Co₂Rh₅Ir₂ in C2/m; r2SCAN; mean atoms-in-molecules (AIM) basin volume for Co: 9.9 Å3; mean atoms-in-molecules (AIM) basin volume for Rh: 13.8 Å3; mean atoms-in-molecules (AIM) basin volume for Ir: 15.6 Å3
Ca₂NiCu in R3m; r²SCAN+rVV10; mean atoms-in-molecules (AIM) basin volume for Ca: 24.7 Å3; mean atoms-in-molecules (AIM) basin volume for Ni: 27.2 Å3; mean atoms-in-molecules (AIM) basin volume for Cu: 24.4 Å3
Rh₂CuGa in P4/mmm; r2SCAN; mean atoms-in-molecules (AIM) basin volume for Rh: 15.6 Å3; mean atoms-in-molecules (AIM) basin volume for Cu: 10.4 Å3; mean atoms-in-molecules (AIM) basin volume for Ga: 10.6 Å3
Ca₃Ni₄Si₂ in C2/m; r2SCAN; mean atoms-in-molecules (AIM) basin volume for Ca: 14.2 Å3; mean atoms-in-molecules (AIM) basin volume for Ni: 18.7 Å3; mean atoms-in-molecules (AIM) basin volume for Si: 20.8 Å3
Ti₃TeS₈ in R-3m; r²SCAN+rVV10; mean atoms-in-molecules (AIM) basin volume for Ti: 8.9 Å3; mean atoms-in-molecules (AIM) basin volume for Te: 17.1 Å3; mean atoms-in-molecules (AIM) basin volume for S: 26.4 Å3
Ti₁₂CuSn₃ in Pmmm; r2SCAN; mean atoms-in-molecules (AIM) basin volume for Ti: 14.3 Å3; mean atoms-in-molecules (AIM) basin volume for Cu: 22.1 Å3; mean atoms-in-molecules (AIM) basin volume for Sn: 28.3 Å3
C17H15NO3 in P-1; r²SCAN+rVV10; mean atoms-in-molecules (AIM) basin volume for C: 10.3 Å3; mean atoms-in-molecules (AIM) basin volume for H: 6.0 Å3; mean atoms-in-molecules (AIM) basin volume for O: 16.8 Å3; mean atoms-in-molecules (AIM) basin volume for N: 9.1 Å3
Ti₅Si₃ in I4/mcm; r2SCAN; mean atoms-in-molecules (AIM) basin volume for Ti: 11.8 Å3; mean atoms-in-molecules (AIM) basin volume for Si: 21.3 Å3
HfFePdAl in F-43m; r2SCAN; mean atoms-in-molecules (AIM) basin volume for Hf: 13.1 Å3; mean atoms-in-molecules (AIM) basin volume for Fe: 16.4 Å3; mean atoms-in-molecules (AIM) basin volume for Pd: 21.8 Å3; mean atoms-in-molecules (AIM) basin volume for Al: 9.7 Å3
HfAu4Al3 in R-3m; r2SCAN; mean atoms-in-molecules (AIM) basin volume for Hf: 13.7 Å3; mean atoms-in-molecules (AIM) basin volume for Au: 25.1 Å3; mean atoms-in-molecules (AIM) basin volume for Al: 7.4 Å3
NaCd₂F₅ in Cmcm; r2SCAN; mean atoms-in-molecules (AIM) basin volume for Na: 8.4 Å3; mean atoms-in-molecules (AIM) basin volume for Cd: 15.3 Å3; mean atoms-in-molecules (AIM) basin volume for F: 16.4 Å3
Na2CaPbBr6 in R3; r²SCAN+rVV10; mean atoms-in-molecules (AIM) basin volume for Na: 9.5 Å3; mean atoms-in-molecules (AIM) basin volume for Ca: 14.0 Å3; mean atoms-in-molecules (AIM) basin volume for Pb: 25.6 Å3; mean atoms-in-molecules (AIM) basin volume for Br: 41.9 Å3
Cs₂Mo₄O₁₃ in P-1; r2SCAN; mean atoms-in-molecules (AIM) basin volume for Cs: 36.4 Å3; mean atoms-in-molecules (AIM) basin volume for Mo: 9.4 Å3; mean atoms-in-molecules (AIM) basin volume for O: 16.4 Å3
RbV₂WO₈ in C2/m; r²SCAN+U; mean atoms-in-molecules (AIM) basin volume for Rb: 27.4 Å3; mean atoms-in-molecules (AIM) basin volume for V: 8.0 Å3; mean atoms-in-molecules (AIM) basin volume for W: 9.2 Å3; mean atoms-in-molecules (AIM) basin volume for O: 17.6 Å3
Tb₃GaO₆ in Cmc2₁; r2SCAN; mean atoms-in-molecules (AIM) basin volume for Tb: 13.8 Å3; mean atoms-in-molecules (AIM) basin volume for Ga: 9.3 Å3; mean atoms-in-molecules (AIM) basin volume for O: 13.9 Å3
Ag₂Au₃Sb in Cmmm; r2SCAN; mean atoms-in-molecules (AIM) basin volume for Ag: 16.2 Å3; mean atoms-in-molecules (AIM) basin volume for Au: 19.9 Å3; mean atoms-in-molecules (AIM) basin volume for Sb: 20.2 Å3